DFT results

Crystal  Case  Method  Remark  Result
H-terminated Si(111) (one H per surface Si atom)  etch step (*Si)SiBr3 + HCl(g) → *SiH + SiBr3Cl(g) (HCl breaking the last Si-Si back bond), cell area 1.15 nm²  HSE06-D3(BJ)//r2SCAN+rVV10  its k-points omit Γ, so the gap may be too wide  calculated initial thin-slab band gap including surface states 1.85 eV; position of the slab's highest filled level prior to reaction, with the vacuum level set to zero -5.59 eV; lowest unoccupied level of the slab relative to the vacuum level before reaction -3.74 eV; calculated E_gap (thin slab, incl. surface states, TS) 1.67 eV; calculated gap between the highest occupied and lowest unoccupied levels of the thin slab, surface states included, after the step and loss of any gaseous product 1.85 eV; top of the slab's occupied states relative to vacuum at the end of the step, with any evolved gas removed -5.27 eV
amorphous SiO2 terminated with free OH groups at 1.4 per nm²  etch step (*O)3Si(OH) + H2O(g) → (*O)2Si(OH)2 + *OH (H2O breaking the Si-O back bond, with a neighbouring group of the surface as the proton's relay), reaction site: Si, initial bonds to O: 1.62, 1.64, 1.64 and 1.66 Å, bond broken: 1.64 Å, cell area: 1.45 nm²  HSE06-D3(BJ)//r2SCAN+rVV10  one patch of a glass that a learned potential made; one site of one small amorphous model; other bonds change too; the product has a lower form; the surface is metastable, as it has a lower form  calculated thin-slab band gap including surface states with the products adsorbed 6.99 eV
β-phase Si3N4 (0001) surface functionalized with NH2 at 6.0 groups/nm² and NH at 6.0 groups/nm²  etch step (*N)2(*NH)Zr(NH2) + HCl(g) → (*N)2(*NH)ZrCl + NH3(g) (HCl replacing NH2; Zr in place of the reacting Si atom; the site also has a dative bond to *NH), cell area 1.50 nm²  HSE06-D3(BJ)//r2SCAN+rVV10  the saddle covers only a later part of the step; the saddle may be that of another motion  calculated E_gap (thin slab, incl. surface states, TS) 4.33 eV